DFT results

Formula	Space group	Theory	Result
NbTa6	C2/m, No. 12	r2SCAN meta-GGA	electronic density of states near the Fermi level (within about 0.2 eV) 1.285 states/eV per atom
Ru2Cu7Al3	P3m1	HSE06 hybrid DFT	E_f -0.17 eV per atom